DFT results

With r²SCAN+rVV10, we obtain for Bi2GeO5 in Cmc21, orthorhombic a volumetric mass density of 8.24 g/cm3, an E_hull (compound itself excluded from the hull) of -2 meV per atom and an E_coh of 4.48 eV atom⁻¹. Calculations on AuHg8As15 in Cm, monoclinic with r²SCAN+rVV10 yield a volumetric mass density of 8.61 g/cm3, an E_hull (compound itself excluded from the hull) of 73 meV per atom, an E_coh of 2.25 eV atom⁻¹ and a DOS(E_F) of 0.27 per eV per atom. With r²SCAN, we obtain for Co9Si4 in I4/mcm, tetragonal a volumetric mass density of 6.45 g/cm3, an E_hull (compound itself excluded from the hull) of 275 meV per atom, an E_coh of 4.73 eV atom⁻¹ and a DOS(E_F) of 0.66 per eV per atom. Calculations on Ca2MgAg3 in P63/mmc, hexagonal with r²SCAN yield a volumetric mass density of 5.21 g/cm3, an E_hull (compound itself excluded from the hull) of 25 meV per atom, an E_coh of 2.67 eV atom⁻¹ and a DOS(E_F) of 0.58 per eV per atom. Calculations on Rh3SnBi2 in Cmcm, orthorhombic with r²SCAN yield a volumetric mass density of 11.51 g/cm3, an E_hull (compound itself excluded from the hull) of 8 meV per atom, an E_coh of 4.32 eV atom⁻¹ and a DOS(E_F) of 0.48 per eV per atom. With r²SCAN, we obtain for ZrPd2Si2 in I4/mmm a volumetric mass density of 7.57 g/cm3, an E_hull (compound itself excluded from the hull) of 15 meV per atom, an E_coh of 5.46 eV atom⁻¹ and a DOS(E_F) of 0.46 per eV per atom. Calculations on dibarium silicide in Pnma, orthorhombic with r²SCAN yield a volumetric mass density of 4.34 g/cm3, an E_hull (compound itself excluded from the hull) of -41 meV per atom and an E_coh of 3.36 eV atom⁻¹. With r²SCAN, we obtain for Fe2Co in I4/mmm, tetragonal a volumetric mass density of 8.20 g/cm3, an E_hull (compound itself excluded from the hull) of -1 meV per atom, an E_coh of 4.85 eV atom⁻¹ and a DOS(E_F) of 0.31 per eV per atom. With r²SCAN, we obtain for Y7MgZr8N16 in P-1 a volumetric mass density of 6.40 g/cm3, an E_hull (compound itself excluded from the hull) of 14 meV per atom, an E_coh of 6.69 eV atom⁻¹ and a DOS(E_F) of 0.23 per eV per atom. With r²SCAN, we obtain for CaLa2Rh4Ge3 in P-4m2, tetragonal a volumetric mass density of 8.01 g/cm3, an E_hull (compound itself excluded from the hull) of 58 meV per atom, an E_coh of 5.20 eV atom⁻¹ and a DOS(E_F) of 0.58 per eV per atom. With r²SCAN+rVV10, we obtain for γ-diindium triselenide a volumetric mass density of 5.36 g/cm3, an E_hull (compound itself excluded from the hull) of -20 meV per atom and an E_coh of 3.35 eV atom⁻¹. Experiment gives In2Se3 (orthorhombic) a density of 5.67 g/cm³. Experiment gives In2Se3 (phase not stated) a cohesive energy of 3.05 eV per atom (heats of formation). Calculations on Sr3Y2Ge3O12 garnet with r²SCAN yield a volumetric mass density of 5.01 g/cm3, an E_hull (compound itself excluded from the hull) of -42 meV per atom and an E_coh of 5.87 eV atom⁻¹. With r²SCAN+rVV10, we obtain for BiSb3Te6 in Cm, monoclinic a volumetric mass density of 6.66 g/cm3, an E_hull (compound itself excluded from the hull) of 1 meV per atom and an E_coh of 2.76 eV atom⁻¹. Calculations on L12 Pt3Ag in Pm-3m, cubic with r²SCAN+rVV10 yield a volumetric mass density of 18.67 g/cm3, an E_coh of 5.38 eV atom⁻¹ and a DOS(E_F) of 0.79 per eV per atom. With r²SCANh, we obtain for Cr11Si24As in F222, orthorhombic a volumetric mass density of 5.17 g/cm3 and an E_hull (compound itself excluded from the hull) of 216 meV per atom. With r²SCAN, we obtain for Cu8Si in I4/mmm a volumetric mass density of 8.60 g/cm3, an E_hull (compound itself excluded from the hull) of 16 meV per atom, an E_coh of 4.01 eV atom⁻¹ and a DOS(E_F) of 0.28 per eV per atom. With r²SCAN+rVV10, we obtain for ZnBeTe2 in I-42d, tetragonal a volumetric mass density of 5.46 g/cm3, an E_hull (compound itself excluded from the hull) of 6 meV per atom and an E_coh of 3.14 eV atom⁻¹. Calculations on Y3IrO6 in R-3, rhombohedral with r²SCAN yield a volumetric mass density of 6.83 g/cm3, an E_hull (compound itself excluded from the hull) of 78 meV per atom and an E_coh of 6.70 eV atom⁻¹. Calculations on TbFe2GeN in Cmcm with r²SCAN yield a volumetric mass density of 8.38 g/cm3, an E_hull (compound itself excluded from the hull) of 68 meV per atom and a DOS(E_F) of 0.08 per eV per atom. Calculations on Zn2GeS4 in I-42m, tetragonal with r²SCAN yield a volumetric mass density of 3.70 g/cm3, an E_hull (compound itself excluded from the hull) of 7 meV per atom and an E_coh of 3.39 eV atom⁻¹. With r²SCAN, we obtain for Sr2YbTaO6 in P21/c, monoclinic a volumetric mass density of 7.51 g/cm3, an E_hull (compound itself excluded from the hull) of -52 meV per atom and an E_coh of 6.44 eV atom⁻¹. With vdW-DF3-opt2, we obtain for DyOBr in R-3m a volumetric mass density of 6.95 g/cm3 and an E_hull (compound itself excluded from the hull) of 17 meV per atom. With GGA-PBEsol, we obtain for Zr4BN3 in Pm-3m, cubic a volumetric mass density of 7.04 g/cm3, an E_hull (compound itself excluded from the hull) of 53 meV per atom and a DOS(E_F) of 0.32 per eV per atom. Calculations on Mg2ZnS3 in Cc with r²SCAN yield a volumetric mass density of 2.69 g/cm3, an E_hull (compound itself excluded from the hull) of 31 meV per atom and an E_coh of 3.71 eV atom⁻¹. With r²SCAN, we obtain for DyEr6S8 in Fm-3m, cubic a volumetric mass density of 7.34 g/cm3, an E_hull (compound itself excluded from the hull) of 5 meV per atom and a DOS(E_F) of 0.30 per eV per atom. Calculations on Ag2ZnIn2S5 in Cm, monoclinic with r²SCAN yield a volumetric mass density of 4.74 g/cm3, an E_hull (compound itself excluded from the hull) of 21 meV per atom and an E_coh of 3.30 eV atom⁻¹. With r²SCAN+rVV10, we obtain for SrMgIn3 in I-4m2, tetragonal a volumetric mass density of 5.51 g/cm3, an E_hull (compound itself excluded from the hull) of -12 meV per atom, an E_coh of 2.78 eV atom⁻¹ and a DOS(E_F) of 0.23 per eV per atom. Calculations on Ta3Se4 in R-3, rhombohedral with r²SCAN+rVV10 yield a volumetric mass density of 8.92 g/cm3, an E_hull (compound itself excluded from the hull) of 111 meV per atom, an E_coh of 5.85 eV atom⁻¹ and a DOS(E_F) of 0.52 per eV per atom. Calculations on KLi2AsSe4 in I-42m, tetragonal with r²SCAN+rVV10 yield a volumetric mass density of 3.65 g/cm3, an E_hull (compound itself excluded from the hull) of -10 meV per atom and an E_coh of 3.16 eV atom⁻¹. With r²SCAN+rVV10, we obtain for Zr2GeTe in P63/mmc, hexagonal a volumetric mass density of 7.07 g/cm3, an E_hull (compound itself excluded from the hull) of -26 meV per atom, an E_coh of 5.67 eV atom⁻¹ and a DOS(E_F) of 0.28 per eV per atom. Calculations on Ta2WB2 in P4/mbm, tetragonal with r²SCAN yield a volumetric mass density of 15.49 g/cm3, an E_hull (compound itself excluded from the hull) of -24 meV per atom, an E_coh of 7.98 eV atom⁻¹ and a DOS(E_F) of 0.19 per eV per atom. With r²SCAN, we obtain for SrNi2Ge2 in I4/mmm, tetragonal a volumetric mass density of 6.53 g/cm3, an E_hull (compound itself excluded from the hull) of -16 meV per atom, an E_coh of 4.28 eV atom⁻¹ and a DOS(E_F) of 0.59 per eV per atom.